Simulation summary

ZnInGaO₄ in No. 160, substitutional Re on the Zn site (ReZn) by DFT (r2SCAN) (remark: the spin is unsure) → local magnetic moment on the Re atom in charge state +2, within its PAW sphere 0.84 μB
wurtzite GaN with Y on 50% of the cation sites, stress-free, one quasi-random Ga24Y24N48 cell by DFT-LDA (remark: not checked against measurements) → static relative permittivity ε_r normal to c at constant strain 13.26, static dielectric constant along c at fixed strain 18.20
SrTiO₃ perovskite, pseudomorphic (110) layer, biaxial strain ε_∥ = -1%, sp. gr. Cm by DFT (PBEsol) (remark: not checked against measurements; its symmetry isn't settled) → calculated energy gap 2.03 eV
slab model of the monoclinic HfO₂ (111) surface (P21/c, free-standing, 2 cation layers), each face losing 4 O per 49 Å² and gaining 2 F for every O lost by r²SCAN+rVV10 (remark: not checked against measurements; it may have no barrier to the lower form; only metastable) → tensile (+) or compressive (−) surface stress along the cell's 7.26 Å axis -1.75 N/m, surface stress f_⊥ (perpendicular to the 7.26 Å cell edge, positive for tension) 0.30 N/m, magnitude of the surface stress f_xy (x along the 7.26 Å cell edge) 0.84 N/m